Computed values

compound & system & theory & remark & stable charge with the Fermi level at the VBM of monolayer MoS2 [e] & stable charge with the Fermi level at the CBM of monolayer MoS2 [e] \\
\hline
O-Al2 dangling bond near the amorphous-Al$_{2}$O$_{3}$/monolayer-MoS$_{2}$ heterointerface & distance from interface 1 into the amorphous Al$_{2}$O$_{3}$: 1.8 Å & HISS & one site in one model; shallow levels aren't counted & 0.00 & -1 \\